Task: estimate the DFT-r2SCAN result for SrCo2P2O8 (space group P-1).
Answer: net moment 0.2 μB/atom

Q: What does revPBE give for Sc2Ni2N3Cl3 (space group P-6m2)?
A: The net moment is 0.2 μB/atom.

Task: estimate the rev-vdW-DF2 result for WReS4 (space group P-6m2) (at p = 1.5 GPa).
Answer: net moment 0.0 μB/atom

Q: What does DFT-PBE give for CoNiTi2O6 (space group R3) (+4.5% shear strain between [1-100] and [11-20])?
A: The net moment is 0.5 μB/atom.

Q: What does DFT (LDA) give for Eu2HgCd (space group Fm-3m)?
A: The net moment is 3.6 μB/atom.

Q: What does WC give for Fe5Co3Ni2 (space group P4/mmm)?
A: The net moment is 2.0 μB/atom.

Task: estimate the LDA+U result for CuGe2Pb3O6 (space group P4mm).
Answer: net moment 0.0 μB/atom

Q: What does PBE+U give for perovskite rubidium manganese fluoride (-1.5% (001) biaxial strain)?
A: The net moment is 0.0 μB/atom.